Q: What does r2SCAN give for AlN (wurtzite), In content 4.17% and Gd content 4.17% of cation sites (fully relaxed, single Al44In2Gd2N48 SQS, single domain) (remark: not checked against measurements)?
A: The elastic constant C11 is 367 GPa, the elastic constant C12 is 136 GPa, the elastic constant C13 is 109 GPa, the elastic constant C33 is 352 GPa and the elastic constant C44 is 110 GPa.

Q: What does r²SCAN+rVV10 give for the reaction [C6H4N3]* + Hf(NMe2)4 → NMe2* + [C6H4N3]Hf(NMe2)3 (Hf(NMe2)4 = tetrakis(dimethylamido)hafnium) at a full inhibitor layer of benzotriazole (bound by benzotriazole + OH* → C6H4N3* + H2O; 2.1 per nm²), less one molecule per cell, on amorphous SiO2 with 4.1×10¹⁴ OH/cm² (in-plane cell area 1.45 nm²) (remark: not checked against measurements; an unconfirmed saddle; one patch of a glass that a learned potential made; the reference layer relaxed to a lower form; the slab has a lower form)?
A: The transition-state energy (relative to the separated reactants) is -0.70 eV and the activation barrier (from the adsorbed state) is 0.26 eV.

Q: What does rev-vdW-DF2 give for MoO2* on Mo(110) (remark: some starts fell apart, so it may be short-lived)?
A: The zero-point energy change on adsorption is 0.03 eV, the net Bader charge on the adsorbate is -1.75 e, the work function change on adsorption (one adsorbate per 1.12 nm²) is -0.35 eV and the highest harmonic wavenumber of the adsorbate is 459 cm-1.

Q: What does PBEsol (partly with r²SCAN force constants) + T-matrix and Boltzmann transport give for In_Al in corundum (alumina) (off-centre In configuration, q = -2, n_def = 1 × 10^20 cm^-3, phonon–electron scattering omitted, directional avg.) (remark: the same calculation in r2SCAN missed its lab check on dopants that give free carriers; the defect's scattering is probably a little low; may not be converged in the phonon mesh)?
A: The lattice thermal conductivity at 200 K is 36.2 W/(m K), the lattice thermal conductivity at 400 K is 18.2 W/(m K) and the lattice thermal conductivity at 600 K is 12.8 W/(m K).

Task: estimate the r²SCAN with semicore states result for an O atom (bonded to 2 In and 1 Ga at 1.83 to 2.25 Å) in amorphous In-Ga oxide (In:Ga = 1:1) (defect-free, quenched sample 3) (remark: such values missed their lab check; a learned potential made the glass).
Answer: quadrupole coupling C_Q of ¹⁷O 4.68 MHz

Task: estimate the B3LYP-D4/C-PCM with no outer waters result for aqueous [Si(C2H4NO2)2(OH)3]⁻ (trigonal bipyramidal, singlet, ligand bound by 2 amine N; ligand, in any protonation state: glycinate).
Answer: shortest bond length from Si to the ligand's amine N 1.977 Å, longest bond length from Si to the ligand's amine N 1.998 Å, shortest bond length from Si to hydroxide 1.643 Å and longest bond length from Si to hydroxide 1.663 Å

Task: estimate the HSE06 result for Mo_i in 4H-silicon carbide (remark: a lower state may be missing; this method missed its lab check).
Answer: highest stable charge 3 e and lowest stable charge 0.00 e

Q: What does PBEsol give for monoclinic P21/c HfO2 with 6.25% cation-site La doping and 1.56% of O sites vacant for charge compensation (epitaxially strained to the (001) plane of the polar phase at +1% biaxial strain, in its own lowest-energy orientation, single Hf30La2O63 SQS) (remark: not checked against measurements)?
A: The shortest edge of the pseudocubic cell is 5.094 Å, the middle edge of the pseudocubic cell is 5.242 Å and the longest edge of the pseudocubic cell is 5.312 Å.

Q: What does a collision-limit estimate on PBE0-D3(BJ) give for the gas-phase reaction TaCl4I → TaCl4 + I (remark: not checked against measurements)?
A: The log10 of an upper bound on the high-pressure rate constant in s⁻¹ (200 °C) is -6.0, the log10 of an upper bound on the high-pressure rate constant in s⁻¹ (300 °C) is -2.1 and the log10 of an upper bound on the high-pressure rate constant in s⁻¹ (400 °C) is 0.7.

Q: What does r²SCAN-D4//ωB97X-D3(BJ) give for Cl atom loss from gaseous MoSCl4 to form MoSCl3 (remark: not checked against measurements)?
A: The bond dissociation energy at 0 K is 2.41 eV.

Q: What does binary-encounter-Bethe (BEB) theory on Hartree-Fock orbitals with an ωB97M-V threshold give for gaseous MoO2(acac)2 (name: bis(acetylacetonato)dioxomolybdenum) (remark: not checked against measurements; Hartree-Fock's electronic state may differ from DFT's)?
A: The electron-impact ionization rate coefficient (Maxwellian electrons, kT = 2 eV) is 5.1e-16 m³/s, the electron-impact ionization rate coefficient (Maxwellian electrons, kT = 3 eV) is 4.3e-15 m³/s, the electron-impact ionization rate coefficient (Maxwellian electrons, kT = 5 eV) is 3.1e-14 m³/s and the electron-impact ionization rate coefficient (Maxwellian electrons, kT = 10 eV) is 1.8e-13 m³/s.

Task: estimate the ωB97M(2)//PBE0-D3(BJ) result for the gas-phase reaction RhCp(CO)2 → Rh(CO)2 + Cp (remark: not checked against measurements; far from the other functionals).
Answer: bond dissociation enthalpy at 298 K 412.7 kJ/mol

Q: What does r2SCAN give for wurtzite AlN with Mg on 8.33% of the cation sites and V on 4.17% of the cation sites (stress-free, one quasi-random Al42Mg4V2N48 cell)?
A: The static permittivity perpendicular to c (at fixed strain) is 8.47 and the static permittivity along c (at fixed strain) is 10.12.

Q: What does rev-vdW-DF2 give for AlCpCl adsorbed on Al/Co-terminated CoAl(110)?
A: The Al-Cl bond length within the adsorbate is 2.14 Å.

Task: estimate the optB88-vdW//r²SCAN+rVV10 result for the reaction N-H* + TiBr4 → N-TiBr3* + HBr on a-Si3N4 with 4.3 NH2/nm² and 4.3 NH/nm² (in-plane cell area 1.16 nm²) (remark: r2SCAN+rVV10 missed its lab check on barriers; includes a surface proton's move; its edge-sharing tetrahedra may be unusually reactive; one patch of a glass that a learned potential made; the saddle may be that of another motion; the slab has a lower form).
Answer: activation barrier (from the adsorbed state) 1.16 eV

Q: What does scalar-relativistic r²SCAN give for an isolated pair of neutral Kr and Xe atoms (lowest electronic state found)?
A: The highest occupied orbital energy (0.3 Å apart) is -4.48 eV, the highest occupied orbital energy (0.35 Å apart) is -3.37 eV, the highest occupied orbital energy (0.4 Å apart) is -3.18 eV, the highest occupied orbital energy (0.45 Å apart) is -3.60 eV, the highest occupied orbital energy (0.5 Å apart) is -4.02 eV and the highest occupied orbital energy (0.6 Å apart) is -3.47 eV.

Task: estimate the r2SCAN result for an In atom (neighbours O at 2.06, 2.16, 2.18, 2.19, 2.24 and 2.28 Å; nearest metal Zn at 3.01 Å; 4.04 Å from the defect) at an O vacancy (charge +1; the missing O was bonded to 1 Ga and 2 Zn; nearest metals Ga at 1.5 Å, Zn at 1.8 Å, Zn at 2.1 Å, Zn at 3.4 Å and Ga at 3.6 Å) in low-density amorphous structure of InGaZnO4 at 5.24 grams per cubic centimetre (remark: a learned potential made the glass; this form is never the stable one in HSE06).
Answer: net s spin on the atom (in its PAW sphere) 0.003 electrons, net p spin on the atom (in its PAW sphere) 0.002 electrons and net d spin on the atom (in its PAW sphere) 0.001 electrons

Q: What does r²SCAN-D4//PBE0-D3(BJ) give for the gas-phase reaction GaH2I → GaH2 + I (remark: not checked against measurements)?
A: The bond dissociation enthalpy at 298 K is 314.1 kJ/mol.

Q: What does CCSD(T)//ωB97X-D3(BJ) give for the gas-phase dissociative electron attachment e⁻ + RuCp → Ru + Cp⁻ (remark: not checked against measurements; some of this molecule's thresholds have a large triples correction; an atom's spin-orbit lowering may be too small)?
A: The thermochemical threshold energy at 0 K is 1.60 eV.

Task: estimate the r²SCAN+rVV10 result for the reaction B-N + NH3 → B-NH2 + H-N of one molecule with one B-N bond in amorphous SiBCN with 8 at.% H (Si28B24N54C8H10 model) (one B–N bond (1.46 Å) chosen for a low-lying TS, with 1 N and 2 C around the attacked B, and 1 B and 2 Si around the leaving N, whose other bonds lie at 98° and 130° to it) (remark: the glass is a bond-switching model; this glass's gap and easiest reactions may be those of defects).
Answer: zero-point correction to the energy of the molecule beside the bond before it reacts (relative to the free gas and the empty glass) 0.18 eV

Q: What does HSE06 ΔSCF on r²SCAN+rVV10 geometries give for a C atom (bonded to H, 2 C and Ru; one of 9 alike) of intact adsorbed RuCp2 on HfO2(-111) (monoclinic, hydroxylated, 2.3 terminal OH nm⁻² + 2.3 bridging OH nm⁻²) (adsorbed at a surface density of 0.76 × 10¹⁴ per cm²) (remark: not checked against measurements)?
A: The core-level C 1s binding-energy shift (relative to C bonded to H, 2 C and Ru in gaseous RuCp2) is -0.46 eV.

Q: What does ωB97M-V/C-PCM//B3LYP-D4 give for the rupture of the Zr–N bond of Zr(OH)3-NH2 (a molecular model of the oxidised surface of zirconium nitride) by the HF2⁻ anion in water (microsolvated by 3 extra waters, 1 mol/L etchant, metal binds the entering ligand first) (remark: this method missed its lab check; includes the metal's uptake of water; the metal may hold too few waters)?
A: The Gibbs energy of the reactant complex relative to the separated reactants (25 °C) is -120.9 kJ/mol, the Gibbs energy of the first transition state relative to the separated reactants (Zr-F forms, 25 °C) is -92.7 kJ/mol, the Gibbs energy of the first intermediate relative to the separated reactants (with the bond whole and a new group other than water on the metal, 25 °C) is -164.0 kJ/mol, the Gibbs energy of the second transition state relative to the separated reactants (Zr-F forms, 25 °C) is -131.1 kJ/mol, the Gibbs energy of the second intermediate relative to the separated reactants (with the bond whole and a new group other than water on the metal, 25 °C) is -201.0 kJ/mol and the Gibbs energy of the third transition state relative to the separated reactants (Zr-N breaks, 25 °C) is -144.5 kJ/mol.

Q: What does RPBE give for the Rh surface vacancy on MnP-structured RhSi(010) with mixed Rh–Si termination (unreconstructed surface) (remark: the same calculation in r2SCAN missed its lab check on pure metals' adatoms)?
A: The migration barrier (along [100]) is 0.85 eV and the activation energy of diffusion, formation plus migration (along [100], stoichiometric crystal at 300 °C) is 1.58 eV.

Task: estimate the ωB97M-V//ωB97X-D3(BJ) result for gaseous POI (name: iodooxophosphorus).
Answer: P 3p share of the extra electron's orbital in the relaxed anion 68 %, O 2p share of the extra electron's orbital in the relaxed anion 23 %, I 5p share of the extra electron's orbital in the relaxed anion 5 % and root-mean-square radius of the extra electron's orbital in the relaxed anion 1.8 Å

Task: estimate the RPBE//rev-vdW-DF2 result for the reaction SiFI3* → SiFI2* + I* on Ni/Si-terminated NiSi(111).
Answer: energy of the transition state relative to the gas-phase reactant 0.56 eV

Task: estimate the PBEsol result for Ba-doped SrTiO3 perovskite (7 Ba replacing Sr per 8 f.u.) (single SQS, zero stress, space group R3m) (remark: not checked against measurements).
Answer: lowest zone-center optical phonon (40-atom cell, no LO-TO splitting) 97 cm-1 and highest zone-center optical phonon (40-atom cell, no LO-TO splitting) 775 cm-1

Task: estimate the rev-vdW-DF2 result for solid Sn2(OiPr)2Cl2 (molecular solid crystallizing in P21/c, primitive cell containing 2 formula units).
Answer: mean Sn-Cl bond length 2.602 Å, mean Sn-O bond length 2.196 Å, shortest intermolecular Cl-H contact 2.77 Å, shortest intermolecular C-H contact 2.84 Å, shortest intermolecular Cl-C contact 3.49 Å and shortest intermolecular Sn-Cl contact 3.09 Å

Task: estimate the r²SCAN ΔSCF on r²SCAN+rVV10 geometries result for an O atom (bonded to H and C, and to Ir of the surface) of intact adsorbed iPrOH on bare Ir(111) surface (adsorbed at a surface density of 0.98 × 10¹⁴ per cm²).
Answer: core-level O 1s binding energy (from the Fermi level, calibrated to one measured line) 532.54 eV

Task: estimate the a collision-limit estimate on PBE0-D3(BJ) with Lindemann falloff result for the gas-phase reaction Hdmap → CH3N(CH2)CH3 + CH3CHOH (Hdmap: 1-dimethylamino-2-propanol) (remark: not checked against measurements).
Answer: log10 of an upper bound on the rate constant in s⁻¹ (300 °C, in 100 Pa of N2) -7.6

Task: estimate the r²SCAN + a Boltzmann size-effect model result for TiNi2Cu [Pmmn] ((001) top surface, current in that plane and perpendicular to [100], single crystal with fully diffuse surfaces, with the a axis shorter than b) (remark: not checked against measurements; its bulk resistivity comes from a calculation that missed its lab check).
Answer: square-wire resistivity at 295 K (5 nm wide) 34.8 μΩ cm, square-wire resistivity at 295 K (10 nm wide) 23.4 μΩ cm and square-wire resistivity at 295 K (20 nm wide) 17.7 μΩ cm

Q: What does PBEsol give for a 4-atom Ru cluster on bare θ-TaN(0001), ending in Ta (lowest flat-lying form)?
A: The shortest Ru-Ru distance within the cluster is 2.77 Å, the shortest distance to a surface Ta atom is 2.46 Å, the net Bader charge on the cluster is -2.75 e, the net Hirshfeld spin moment on the cluster is 0.0 μB and the adhesion energy against the free cluster frozen in this shape (positive if bound) is 22.89 eV.

Task: estimate the r2SCAN result for Sn on Ga's site in β-Ga2O3 [C2/m] (on the 4i site with 6 O neighbours at a mean 2.00 Å).
Answer: distance from the Sn atom to its nearest neighbour, O (charge +1) 2.02 Å and displacement of the Sn atom from the lattice site (charge +1) 0.01 Å